Computed values

With MACE-MPA-0 (machine-learned potential), we obtain for a (001) slab of Fe1 Li1 O2 (I41/amd) (8.1 Å thick) a surface energy per unit area of 0.78 J/m2.
Calculations on the (11-20) surface of Y2ScGaN4 (R3m) (8.2 Å film) with PET-MAD-S 1.6 (machine-learned potential) yield a surface energy per unit area of 2.10 J/m2.
Calculations on a (010) slab of Al1 In1 N6 Sc4 (Pmmn) (9.4 Å thick) with PBE yield a surface energy per unit area of 2.36 J/m2.
Calculations on a (001) slab of R-MnO2 (7.0 Å thick) with PBEsol (remark: not the ground state) yield a surface energy per unit area of 0.72 J/m2.
With r2SCAN, we obtain for the (111) surface of L12 Fe3Pt (Pm-3m) (4.3 Å film) (remark: doubtful: it includes the strain energy of another functional's geometry) a surface energy per unit area of 2.01 J/m2.
Calculations on a (101) slab of L10 NiFe (10.1 Å thick) with MACE-MPA-0 (machine-learned potential) yield a surface energy per unit area of 2.27 J/m2.
With SevenNet-l3i5 (machine-learned potential), we obtain for a (111) slab of Au (Fm-3m) (11.8 Å thick) a surface energy per unit area of 0.73 J/m2. Experiment gives Au (Fm-3m) a mean surface energy of 1.4 J/m² (solid-vapor).
Calculations on a (110) slab of Co2 Fe1 Pt3 (P4/mmm) (3.8 Å thick) with EAM (force field) yield a surface energy per unit area of 2.69 J/m2.